When Sb-121 Mossbauer data on Hf5NiSb3 in P6_3/mcm is calculated with r²SCAN, the Sb isomer shift relative to InSb is 2.09 mm/s, the eQV_zz(Sb) is 1.78 mm/s, the electric field gradient Vzz at Sb is -4.07 ×10²¹ V/m² and the quadrupole asymmetry parameter for antimony is 0.83.
When Ag2GaTe3 in Cc is calculated with r2SCAN+rVV10, the elastic stiffness constant C44 is 3.9 GPa, the elastic stiffness constant C55 is 9.7 GPa, the elastic stiffness constant C66 is 11.7 GPa, the elastic stiffness constant C15 is 4.6 GPa, the elastic stiffness constant C25 is -3.9 GPa and the elastic stiffness constant C35 is -0.2 GPa.
When AgBaTe3Y in P2_1/m is calculated with r2SCAN + SOC, the SOC-induced valence-band spin splitting is 0.00 meV, the spin-splitting coefficient αVB is 0.00 eV Å, the SOC-induced conduction-band spin splitting is 0.00 meV and the spin-splitting parameter α of the conduction band is 0.00 eV Å.
We ran r²SCAN on Li4ZnAl3 in P-4m2 and found that its average Bader volume per Li atom is 3.6 Å3, its average Bader volume per Zn atom is 28.1 Å3 and its average Bader volume per Al atom is 26.5 Å3.
When La2ZrSe5 in Pnma is calculated with r2SCAN+rVV10, the E(VB) − E(VB−1) is 0.21 eV.
When Mg3TaRh4 in Pmmm is calculated with r²SCAN, the volume per atom is 15 Å³/atom.
When MgPd3In3 in R-3m is calculated with r²SCAN, the nearest-neighbour Pd–In distance is 2.77 Å and the nearest-neighbour Mg–Pd distance is 2.79 Å.
We ran r2SCAN+rVV10 on Ag2S4SiTe in P1 and found that its formation energy relative to the convex hull is 59 meV/atom, its cohesive energy Ec is 3.54 eV per atom, its density is 4.77 g/cc and its ΔEf with SOC is -0.288 eV per atom.